rev-vdW-DF2 run on ScInSe3 in P3m1, sheet, 2 layers (remark: doubtful: the k-mesh, or the interpolation on it, may be too coarse) finished: work function Φ = 4.08 eV
DFT-PBEsol run on Ti3NbCN3 in Cm, (010) surface, 6.0 Å film finished: work function Φ = 3.63 eV
DFT-PBEsol run on L12 NiAu3 in Pm-3m, (111) surface, 6.8 Å film finished: work function Φ = 5.37 eV
DFT-PBEsol run on Co2ZrSi2 in I4/mmm, (100) surface, 3.7 Å film finished: work function Φ = 4.71 eV